crystal  system  method  remark  result
Ir_Ru substitutional defect in amorphous Ru46W28N26  mean over sites  PBEsol on r2SCAN geometries  not checked against measurements; a learned potential made the glass; only 2 sites gave a value; sites were chosen for an easy hop of the host's atom  binding energy to a neighbouring Ru vacancy (positive if they attract) 0.03 eV
α-cristobalite SiO2(101) with 4.9 single silanols per nm²  etch step (*O)3Si(OCH3) + HCl(g) → (*O)2SiCl(OCH3) + *OH (HCl breaking the Si-O back bond), 1.63 nm² cell  r2SCAN+rVV10  charges from the smooth valence density  total Bader charge of the atoms that came from the gas (at the transition state) -0.07 e; total Bader charge of the atoms that came from the gas (with the products adsorbed) -0.06 e